Calculations on rhombohedral BiAlO₃ (space group R3̄c) with SevenNet-0 (machine-learned potential) yield a volume of 11.0 Å³ per atom. Calculations on rhombohedral KGaSSe (space group R3m) (keeping the TlGaSSe lattice) with r²SCAN+D3(BJ) yield a lowest optical phonon at the zone centre (negative if imaginary) of -110.3 cm⁻¹. Calculations on Ti4Al3 (space group P6/mmm) with DFT (LDA) yield a volume of 15.5 Å³ per atom. With DFT (r2SCAN), we obtain for zincblende aluminium antimonide (-1.5% biaxial strain parallel to (110)) an energy relative to the unstrained cell of 4.905 meV/atom and a mean in-plane stress, positive in tension of -1.797 GPa. Calculations on monoclinic CoPS₄ (space group C2/m) with r²SCAN+rVV10 yield a volume of 17.2 Å³ per atom. Calculations on tetragonal MgMoRh₂ (space group P4/mmm) with PET-OMat-S (machine-learned potential) (remark: without LO-TO splitting) yield a highest zone-center phonon of 291 cm⁻¹. Calculations on Ca3MgCu2 (space group P4/mmm) (-0.5% biaxial strain in the (100) plane) with BEEF-vdW yield a density of states within about 0.2 eV of the Fermi level of 0.862 states/eV per atom, an energy relative to the unstrained cell of 0.195 meV/atom and a mean in-plane stress, positive in tension of -0.236 GPa. With DFT (PBEsol), we obtain for orthorhombic Y₂CuGe (space group Amm2) a density of states within about 0.2 eV of the Fermi level of 0.869 states/eV per atom, a mean Fermi velocity of 2.264 10⁵ m/s, a shear modulus (Hill average) of 45.43 GPa, a Young's modulus (Hill average) of 114.4 GPa, a Poisson's ratio (Hill average) of 0.259 and a longitudinal speed of sound in a polycrystal of 4.830 km/s. With SCAN+rVV10, we obtain for MgAl2SiO6 (space group R-3) a hole mass (harmonic mean over directions) of 1.921 m_e. Calculations on pyrite-type zinc disulfide with DFT (r2SCAN) yield a formation energy of -0.52 eV per atom. With DFT (LDA), we obtain for delafossite silver aluminium oxide (space group R3̄m) (at 3 GPa) a computed smallest direct gap of 2.707 eV. When YVO4 (I41/amd) is measured, the band gap is 3.8 eV. Calculations on scheelite-type yttrium vanadate (space group I4₁/a) with DD-RSH-CAM yield a computed band gap of 5.84 eV.